Calculated properties

At the PET-OMat-S (machine-learned potential) level, the potassium samarium selenide KSmSe2 [R-3m] shows a lowest zone-center optical phonon frequency (negative if imaginary) of 86.54 cm^-1.